Calculated properties

Within HSE06 ΔSCF on r2SCAN+rVV10 geometries, a C atom (in C8H18MoN2; bonded to 3 H and C; one of 6 alike) of the adsorbed product of the step O-Mo(NtBu)2(NMe2)* + H → O-Mo(NtBu)2* + HNMe2 (earlier: Mo(NtBu)2(NMe2)2 binds at O-H and loses NMe2 as HNMe2) on (101)-oriented α-cristobalite SiO2 with a single-silanol surface concentration of 4.9 × 10¹⁴ cm⁻² (adsorbate coverage of 0.61 per nm²) (remark: not checked against measurements; the product may have lower forms) is found to have a core-level C 1s binding-energy shift (relative to C bonded to 3 H and C in gaseous Mo(NtBu)2(NMe2)2) of 0.15 eV.